Simulation summary

With PET-OMat-S (machine-learned potential), we obtain for Nb3N5 [Cmcm, #63] an average volume per atom of 13.3 Å³/atom.